Q: What does HSE06-D3(BJ)//r2SCAN+rVV10 give for the reaction Mg-O-H* + TiCl4 → Mg-O-TiCl3* + HCl (next cycle's ligand exchange; following O-H* + MgCp2 → O-Mg(C5H5)* + CpH and then O-Mg(C5H5)* + H2O → O-Mg(OH)* + CpH; the grafted Mg is bonded to two O and one OH of the surface) on α-cristobalite SiO2(101) with a single-silanol density of 4.9 nm⁻² (lateral cell size 1.63 nm²) (remark: r2SCAN+rVV10 missed its lab check on barriers; the reference surface relaxed to a lower form; the starting fragment isn't quite the equation's)?
A: The energy of the transition state with respect to the infinitely separated reactants is -0.68 eV and the E(TS) − E(adsorbed products) is 0.35 eV.

Task: estimate the HSE06-D3(BJ)//r2SCAN+rVV10 result for the reaction Si-H* + Mn(EtCp)2 → Si-Mn(EtCp)* + EtCpH (ligand exchange on a hydrogen-ended surface) on Si(100)-(2×1):H, one H per surface dimer atom (lateral cell area of 1.18 nm²) (remark: not checked against measurements; a higher saddle may lie on the way; a spin crossing wasn't calculated; its electronic state is in doubt; the gas's spin state is unsure; the path was followed in a higher electronic state; the saddle covers only a later part of the step).
Answer: TS energy vs. separated reactants 0.91 eV

Q: What does PBE0-D3(BJ) on r2SCAN+rVV10 geometries give for the reaction Si-CH3 + HBr → Si-Br + CH4 of one molecule with one Si-CH3 bond in methylated silica glass (SiCOH) with three Si atoms per methyl group (simulation cell Si30C10O55H30) (for one representative 1.83 Å Si–C bond, attacked Si coordinated by 3 O and 1 C, leaving C by 3 H and 1 Si, at 110°, 110° and 112° to the breaking bond) (remark: barely checked against measurements; the glass is a bond-switching model; probably about 0.2 eV too low, to judge by coupled cluster on molecules)?
A: The energy of the transition state with respect to the separated reactants (free molecule and glass) is 1.73 eV and the ETS − E(lowest state of the molecule beside the bond) is 1.66 eV.

Q: What does PBE0-D3(BJ) on r2SCAN+rVV10 geometries give for the reaction Mg-O + NH3 → Mg-NH2 + H-O of one molecule with one Mg-O bond in CaMgSi2O6 (amorphous) (at one 2.1 Å bond picked for a low transition state, with the attacked Mg bonded to 5 O, and the leaving O to 1 Si, 2 Mg and 1 Ca at angles of 94°, 96° and 163° to the bond) (remark: barely checked against measurements; a learned potential made the glass; other bonds change too; probably about 0.2 eV too low, to judge by coupled cluster on molecules; the search is unsure in glasses with a metal)?
A: The energy of the transition state with respect to the separated reactants (free molecule and glass) is 0.79 eV and the ETS − E(lowest state of the molecule beside the bond) is 1.32 eV.